Computed values

Compound	Space group	Functional	Result
Na8Ba4Mg3Zn(PO4)8	P-1	r²SCAN	magnetic moment 0.0 Bohr magnetons per atom
GaTi36O18	P3m1	LDA, for its lowest face	surface formation energy per unit area 0.48 J m-2; WF 5.08 eV
PtGe$_{2}$Si$_{3}$As$_{2}$(11-2) surface	No. 2	r2SCAN+rVV10	surface formation energy 1.2 J m-2
Pr$_{3}$Ru$_{4}$Ge$_{13}$	No. 223	r²SCAN	V/N 19 Å³/atom